SrHOBr (space group P3m1, No. 156) was studied in r²SCAN, where its static dielectric constant equals 7.9. Measurements on AlP (cubic, F-43m) find a thermal conductivity of 92 W/(m K). Measurements on AlP (zincblende, F-43m) find a thermal conductivity of 90 W/(m K) (298 K) and a thermal conductivity of 0.9 W/(cm K), or 90 W/(m K). Within PET-MAD-S 1.6 (machine-learned potential), wurtzite aluminum monophosphide is found to have a mean lattice thermal conductivity at 300 K of 113.8 W/(m K), a lattice thermal conductivity across the c axis at 300 K of 115.8 W/(m K), a lattice thermal conductivity along the c axis at 300 K of 110.0 W/(m K) and a mean lattice thermal conductivity at 300 K with a single isotope of each element of 113.8 W/(m K). Within PBEsol, NaLiSe (space group P4/nmm, No. 129) (remark: without LO-TO splitting) is found to have a highest zone-center phonon frequency of 405 cm-1. Ta₂Ti₃Mn (space group R-3m, No. 166) was studied in PBEsol, where its density of states within about 0.2 eV of the Fermi level equals 0.843 states/eV per atom. Within PBEsol, Hf2V2C3N (space group Pmmm) (remark: without LO-TO splitting) is found to have a highest zone-center phonon frequency of 804 cm-1. Within LDA, Ba₂ZnF₆ (space group P-3m1, No. 164) ([0001] axis strained by +1.5%, remaining dimensions unchanged) is found to have a calculated band gap of 6.20 eV. Within TPSS, NaIrS₂ (space group P6₃/mmc, No. 194) (remark: doubtful: it includes the strain energy of another functional's geometry) is found to have a formation energy of -0.63 eV/atom. Within MACE-MPA-0 (machine-learned potential), MoSiGe (space group P3212) is found to have a formation energy of -0.27 eV/atom. NbIrCo₂ (space group P4/mmm, No. 123) (ε_biax = +1.6% in the (110) plane) was studied in r2SCAN+rVV10, where its volume equals 13.2 Å³/atom. ordered CaZnS₁.₅Se₀.₅ (space group Pm, No. 6) was studied in PBEsol, where its volume equals 23.9 Å³/atom. Within HSE06, Sr₂TlTaO₆ (space group Fm-3m, No. 225) is found to have a formation energy of -2.41 eV/atom. Within PBEsol, K₂CrH₅ (space group P4/mmm, No. 123) is found to have a lattice constant a of 5.946 Å, a lattice constant c of 3.519 Å, a density of 1.805 g/cm³ and a mean distance to the nearest neighbour of 1.988 Å. Within B3LYP, ordered LiIn₀.₅Ga₀.₅Se₂ (space group I-4, No. 82) is found to have a calculated band gap of 2.97 eV. Within r2SCAN+D3(BJ), Na₂PtI₆ (space group R-3, No. 148) is found to have a lattice constant a of 7.563 Å, a lattice constant c of 19.02 Å, a density of 5.300 g/cm³, a mean distance to the nearest neighbour of 2.803 Å, a shortest distance from Na to its first shell of neighbours of 3.159 Å and a longest distance from Na to its first shell of neighbours of 3.194 Å. Within PET-OMat-S (machine-learned potential), CaMg₂CdO₄ (space group Cmmm, No. 65) (ε_biax = +1.5% in the (001) plane) is found to have an energy relative to the unstrained cell of 4.039 meV/atom and a mean in-plane stress, positive in tension of 3.539 GPa. Within LDA, TiNbVBi (space group I4/mmm, No. 139) (+1% equibiaxial strain in (100), other strain components zero) is found to have a density of states within about 0.2 eV of the Fermi level of 0.820 states/eV per atom. ordered Mg₀.₅Cd₀.₅O (space group R3m, No. 160) was studied in HSE06, where its calculated smallest direct gap equals 2.001 eV. Within PBEsol, CsAgCaTe₂ (space group I-4m2, No. 119) is found to have an elastic constant C13 of 11.45 GPa, an elastic constant C33 of 26.11 GPa, an elastic constant C44 of 8.73 GPa and a longitudinal speed of sound in a polycrystal of 2.555 km/s. Zr2As (space group I4/mmm) (at 4 GPa) was studied in SOGGA11, where its lowest optical phonon at the zone centre (negative if imaginary) equals 92.65 cm⁻¹. CsRbSrSe₂O₈ (space group R3m, No. 160) was studied in PBEsol, where its formation energy equals -1.60 eV/atom. Within PBEsol, In₃NP₂ (space group C222, No. 21) is found to have a volume of 21.7 Å³/atom. CsRb2P (space group Fm-3m) (on the lattice of CsRb2As) was studied in HSE06, where its mean distance to the nearest neighbour equals 3.729 Å and its mean distance from the P site to its 8 nearest neighbours equals 3.729 Å. NaPSSe₂ (space group Immm, No. 71) was studied in HSE06, where its calculated band gap equals 2.04 eV. Within PET-OMat-S (machine-learned potential), Nb₃ZnPt₄ (space group I4/mmm, No. 139) is found to have a formation energy of -0.49 eV/atom.